Simulation summary

Calculations on the (010) surface of YScO<sub>4</sub> (space group Cm) (3.5 Å film) with vdW-DF3-opt1 yield an IP of 5.01 eV.